According to PET-MAD, in a cluster expansion on structures that the potential relaxed and DFT didn't, PdPt2S6 (space group P3m1, trigonal) (pair: Pd Pt) has a cluster-expansion antisite content at 1000 K based on a machine-learning force field of 66.7 % and an ordering energy ΔE_ord (CE trained on ML potential energies) of -8 meV per atom.

According to PET-MAD, in a cluster expansion on structures that the potential relaxed and DFT didn't, Th3Be2Si3H (space group P-62m, hexagonal) (pair: Be Si) has a cluster-expansion antisite content at 1000 K based on a machine-learning force field of 0.0 % and an ordering energy ΔE_ord (CE trained on ML potential energies) of 140 meV per atom.

According to PET-OMATPES, in a cluster expansion on structures that the potential relaxed and DFT didn't, B2 NiAl (pair: Al Ni) has a cluster-expansion antisite content at 1000 K based on a machine-learning force field of 0.0 % and an ordering energy ΔE_ord (CE trained on ML potential energies) of 299 meV per atom.

At the PET-MAD, in a cluster expansion on structures that the potential relaxed and DFT didn't level, BaZnGaSn2 (space group I4mm) (pair: Ga Zn) shows a cluster-expansion antisite content at 1000 K based on a machine-learning force field of 50 % and an ordering energy ΔE_ord (CE trained on ML potential energies) of 8 meV per atom.